Simulation summary

cubic STO (Pm-3m, no. 221), chromium-on-strontium substitution / DD-RSH-CAM (remark: a further charge may be stable; this method missed its lab check) / upper limit of the stable charge-state range: 3 e / lowest stable charge state q: 0.00 e
cubic lanthana (Ia-3, no. 206), germanium-on-lanthanum substitution, substitutional site 8a, coordination number 6 with O ligands, mean bond length at the site 2.45 Å / DD-RSH-CAM (remark: this method missed its lab check) / upper limit of the stable charge-state range: 1 e / lowest stable charge state q: -1 e
4H-SiC (P63mc), Cd on Si's site, on the 2b site with 4 C neighbours at a mean 1.89 Å / HSE06 / upper limit of the stable charge-state range: 1 e / lowest stable charge state q: -2 e
B20 ruthenium monosilicide, chlorine-on-silicon substitution / r²SCAN with HSE06 band edges (remark: a further charge may be stable; this method missed its lab check) / upper limit of the stable charge-state range: 1 e / lowest stable charge state q: 0.00 e
h-boron nitride (P6_3/mmc, no. 194), arsenic-on-boron substitution / r²SCAN+rVV10 with HSE06 band edges / upper limit of the stable charge-state range: 2 e / lowest stable charge state q: -2 e
indium(III) phosphide, tungsten-on-indium substitution / HSE06 / upper limit of the stable charge-state range: 1 e / lowest stable charge state q: 0.00 e
zinc(II) selenide, iron at an interstitial site / DD-RSH-CAM (remark: a lower state may be missing; a further charge may be stable; this method missed its lab check) / upper limit of the stable charge-state range: 2 e / lowest stable charge state q: 0.00 e
tungstenite (tungsten disulphide) (P6_3/mmc, no. 194), chromium-on-tungsten substitution / DD-RSH-CAM (remark: this method missed its lab check) / upper limit of the stable charge-state range: 0.00 e